Simulation summary

Compound & Case & Theory & Remark & Result \\
\hline
oxygen vacancy in TiN(001)/m-HfO$_{2}$(010)/TiN(001) stack with 3.7 extra O atoms per nm² & 10.0 Å from the electrode's outer plane at interface 1, in the monoclinic HfO2, at a site bonded to 3 Hf, 9.4×10¹³ per cm² & r²SCAN & one site in one model; another charge is nearly as low & defect charge state q at the Fermi level of the electrode 1 e; change in the electrode's Bader electron count caused by the defect 0.57; smallest Hf-Hf separation across the vacancy 3.44 Å \\
Al on Zr's site in a stack of amorphous ZrO2 between TiN(001) electrodes with 5.2 more O per nm² & 8.4 Å from the electrode's outer plane at interface 1, in the amorphous ZrO2, at a site bonded to 6 O, 8.6×10¹³ per cm² & HSE & one site in one model & defect charge state q at the Fermi level of the electrode -1 e; change in the electrode's Bader electron count caused by the defect -0.36; shortest bond length of the Al atom, to O 1.75 Å; q$_{B}$(Al), the net Bader charge 2.57 e \\
V_O in an a-Al$_{2}$O$_{3}$ stack with W(110) electrodes on both sides and 6.2 excess O/nm² & 7.5 Å from the electrode's outer plane at interface 1, in the amorphous Al2O3, at a site bonded to 3 Al, 8.8×10¹³ per cm² & LAK & one site in one model & defect charge state q at the Fermi level of the electrode 2 e \\
V_O in TaN(001)/a-Al$_{2}$O$_{3}$/TaN(001) with 4.8×10¹⁴ cm⁻² extra O & 5.7 Å from the electrode's outer plane at interface 2, in the amorphous Al2O3, at a site bonded to 3 Al, 8.0×10¹³ per cm² & r²SCAN & one site in one model & defect charge state q at the Fermi level of the electrode 0.00 e; smallest Al-Al separation across the vacancy 2.70 Å \\